First-principles data

Within BEEF-vdW, C₁₂H₁₄MnN₄O₁₄ [P1̄] is found to have a largest local spin magnetic moment μ_spin of 4.307 Bohr magnetons.
Sr₃NiSb₂O₉ [P3̄m1] was studied in r2SCAN+SOC, where its largest local spin magnetic moment μ_spin equals 1.686 Bohr magnetons and its maximum absolute m_orb over all atomic sites equals 0.088 Bohr magnetons.
MnGe₄S₅ [I4] (spins ferromagnetic) was studied in rev-vdW-DF2, where its largest local spin magnetic moment μ_spin equals 4.192 Bohr magnetons.
Within r2SCAN, trirutile Ta₂VO₆ (+1% biaxial strain in the (100) plane) (remark: not the ground state) is found to have a largest local spin magnetic moment μ_spin of 2.462 Bohr magnetons, an E_strain of 1.881 meV per atom and an average in-plane stress (tensile positive) of 2.705 GPa.
Na₂ReF₆ [P3̄m1] was studied in PBEsol, where its largest local spin magnetic moment μ_spin equals 2.321 Bohr magnetons.
MnZrF₆ [R3̄] was studied in mBEEF, where its largest local spin magnetic moment μ_spin equals 4.665 Bohr magnetons.
Within LDA, alpha-O [C2/m] (started as C2/m) is found to have a largest local spin magnetic moment μ_spin of 0.564 Bohr magnetons.
W₂MoVTe₈ [P3m1] (+1.5% biaxial strain in the (0001) plane) was studied in r2SCAN+rVV10, where its largest local spin magnetic moment μ_spin equals 1.263 Bohr magnetons, its E_strain equals 5.121 meV per atom and its average in-plane stress (tensile positive) equals 2.081 GPa.
Li14Mn2O9 [P-3] (+2% biaxial strain in the (0001) plane) was studied in HSE06, where its largest local spin magnetic moment μ_spin equals 4.087 Bohr magnetons, its E_strain equals 3.255 meV per atom and its average in-plane stress (tensile positive) equals 2.734 GPa.
Within PBE0, Cu₂MnSiSSe₃ [Cm] (on the lattice of Cu2CdSiSSe3) is found to have a largest local spin magnetic moment μ_spin of 4.501 Bohr magnetons.
Mg2Mn4Se4TeS [Cm] was studied in PBEsol, where its largest local spin magnetic moment μ_spin equals 4.323 Bohr magnetons.
TiMnCrO₆ [P312] (+3.6% shear strain between [0001] and [1-100]) was studied in r2SCAN (remark: not the ground state), where its largest local spin magnetic moment μ_spin equals 2.784 Bohr magnetons.
Cs₃FeO₄ [I4/mmm] was studied in HSE06, where its largest local spin magnetic moment μ_spin equals 3.191 Bohr magnetons.
C₈H₅NiS₅ [P2₁] was studied in HISS, where its largest local spin magnetic moment μ_spin equals 0.612 Bohr magnetons.
Y6IrS12 [R-3] was studied in PBEsol (remark: doubtful: two programs disagree under PBEsol), where its largest local spin magnetic moment μ_spin equals 0.341 Bohr magnetons.
C₁₂H₁₁Cl₃CoN₆ [P1̄] (at 0.5 GPa) was studied in rVV10, where its largest local spin magnetic moment μ_spin equals 2.342 Bohr magnetons.